Simulation summary

Nb₄Fe₃ [P6/mmm]; r2SCAN; μ0H_a (r2SCAN, self-consistent): -6.6 T; magnetic hardness parameter κ (self-consistent r2SCAN): 0.00; self-consistent r2SCAN energy-product limit: 0 kJ/m³; magnetization μ_0M (r2SCAN): 0.60 T
Na₄Fe₃AlO₈ [P1]; r2SCAN; enthalpy of formation: -2.03 eV per atom
Ho₃CuGeS₇ [P6₃]; r2SCAN; enthalpy of formation: -1.67 eV per atom
ordered Sn₀.₅Ge₀.₅Te [R3̄m]; HSE06; calculated minimum direct band gap: 0.46 eV; calculated Eg (with SOC): 0.18 eV
Li₃Mg₅GeSb₃ [R3m]; r2SCAN; enthalpy of formation: -0.60 eV per atom
Al2Te3 [Cc]; r2SCAN; average volume per atom: 32.7 A^3/atom
Cr3MnAl2 [P4mm]; r2SCAN; bulk modulus K: 93 GPa
chalcopyrite CdSnP₂(001) surface [I4̄2d]; r2SCAN; surface formation energy: 0.72 J/m2